* Sc4HfTiO10 (space group No. 8), Hg on the Sc site (site 1 of 4), 1 of 12 replaced: LDA (remark: doubtful: it includes the strain energy of another functional's geometry) substitution energy 10.62 eV
* TaPtSe2Te2 (space group No. 164), P on the Se site, 1 of 8 replaced: HSE06 (remark: doubtful: it includes the strain energy of another functional's geometry) substitution energy 0.61 eV
* 1T-SnSe2 (space group P-3m1), V substituting for Sn, 25% V: HSE06+D3(BJ) (remark: doubtful: the moment doesn't fit the electron count, so bands are partly filled on this k-mesh) calculated gap between filled and empty levels 0.000 eV, net spin moment of the cell 1.808 μB, largest spin moment on one atom 1.869 μB
* VS2 (space group No. 64), two-dimensional structure, layer count 2: LDA magnetic moment 0.00 μB/atom
* Ba2LaTaO6 (space group No. 148), Pd on the Ta site, 1 of 4 replaced: r2SCAN net spin moment of the cell 1 μB, largest spin moment on one atom 0.323 μB
* InGa4As3Sb2 (space group R3m), (11-20) surface, 4.2 Å film: r2SCAN ionization potential 5.27 eV
* Zr5Pb3S (space group No. 193), P on the S site, 1 of 4 replaced: r2SCAN lattice constant a 8.658 Å, lattice constant c 6.061 Å, mean distance from the doped site to its 6 nearest neighbours 2.620 Å, change in volume per atom 0.217 %
* Cr3Rh4 (space group No. 139): rMS-RPBEl (remark: doubtful: it includes the strain energy of another functional's geometry) formation energy 0.05 eV/atom
* Ti6SnPb (space group No. 38): vdW-DF-C09 (remark: doubtful: it includes the strain energy of another functional's geometry) energy of mixing from Ti3Sn and Ti3Pb in the Cmcm structure 1.835 meV/atom
* V8O19N (space group P1): r²SCAN+D3(BJ) largest spin moment on one atom 0.627 μB
* In3Ga5P2As6 (space group P1): MS1 calculated widest gap near the Fermi level 0.329 eV, calculated gap between filled and empty levels 0.329 eV
* GeSi7C2 (space group Cm): PET-OMat-S (machine-learned potential) volume 16.5 Å³/atom
* ErPdGa (space group No. 62): PBEsol volume 19.0 Å³/atom
* WIr2Al, (110) film, about 10 Å thick, with Cu for the outermost Al: PBEsol work function 5.07 eV
* Fe3PtPd3Ni5 (space group No. 6), neutral Ni antisite on the Pd site (next to 4 Fe, 3 Ni, 3 Pd and 2 Pt), periodic cell with 24 atoms: r2SCAN mean outward shift of the defect site's first shell of neighbours -0.040 Å, largest shift of a host atom 0.068 Å
* Pb2TiNbO6 (space group No. 123), Ru on the Ti site, 1 of 4 replaced: r2SCAN lattice constant a 4.003 Å, lattice constant c 8.005 Å, mean distance from the doped site to its 6 nearest neighbours 2.063 Å, change in volume per atom 0.149 %